First-principles data

At the r²SCAN level, Al segregated at the Σ9 (221)[1-10] symmetric tilt grain boundary in bcc Mo (one Mo atom replaced by solute per 0.89 nm² of GB, 2.7 Å from the boundary plane) (remark: this method missed its lab check) shows a solute binding energy relative to a substitutional site in bulk Mo, negative if bound of -0.17 eV.